Calculations on Y substituting for Mg in chalcopyrite MgSiAs2 (I-42d) (1 in 16) with r²SCAN+D3(BJ) (remark: doubtful: the moment doesn't fit the electron count, so bands are partly filled on this k-mesh) yield a total spin magnetic moment of the cell of 0.750 μ_B and a largest single-site spin moment (m_max) of 0.140 μ_B. Calculations on a film, in (100) orientation, of BaPd2Sb2 (approx. thickness 7 Å, Cu instead of the outermost Pd) with vdW-DF3-opt1 yield a computed band gap of 0.00 eV. Calculations on the (11-20) surface plane of Cr2MoVN4 (P-6m2) (6.9 Å thick) with DFT-PBEsol (remark: doubtful) yield a net spin moment of 0.15 μB/atom. Calculations on neutral Y on the Ag site in YPdAuAg (I-4m2) (supercell of 32 atoms) with DFT-HSE06 yield an electronic density of states near the Fermi level (within about 0.4 eV) of 0.377 states/eV per atom.